DFT results

Tl6SI4 [P4/mnc], In substituting for Tl (site 1 of 2), 1 in 24 by AM05 (remark: doubtful: it includes the strain energy of another functional's geometry) => substitutional energy 0.3 eV
ordered Pd$_4$Te$_{0.5}$Se$_{0.5}$ [C2] by r2SCAN meta-GGA => atomic volume 16 Å^3/atom